According to DFT-PBEsol, a slab model of the (001) surface of PdLaGe2 (about 9 Å thick) has a cell length a of 4.349 Å, a b-axis lattice constant of 17.29 Å, an average nearest-neighbor distance of 2.652 Å and a thickness between the outermost atoms of 6.765 Å.
According to DFT-HSE06, ordered MgSn0.5Ge0.5N2 in Pc has a crystal density of 4.829 g/cc, an average nearest-neighbor distance of 1.935 Å, a cell length a of 5.314 Å, a b-axis lattice constant of 5.702 Å, a c of 8.557 Å and a β (conventional cell) of 128.3 degrees.